{"compound": "LaIr2In2", "space_group": "I4/mmm", "system": "(100) surface, 6.4 Å film", "method": "HSE06", "remark": "doubtful: it includes the strain energy of another functional's geometry", "surface energy γ [J/m²]": 1.2}